{"formula": "Sn-doped polar orthorhombic Hf0.5Zr0.5O2 (Pca2₁) with Sn on 6.25% of cation sites", "case": "clamped to the polar phase's (111) plane at -2% biaxial strain, in its own lowest orientation, one quasi-random Hf15Zr15Sn2O64 cell", "xc": "DFT (PBEsol)", "remark": "not checked against measurements", "shortest edge of the pseudocubic cell [Å]": 5.004, "middle edge of the pseudocubic cell [Å]": 5.018, "longest edge of the pseudocubic cell [Å]": 5.201}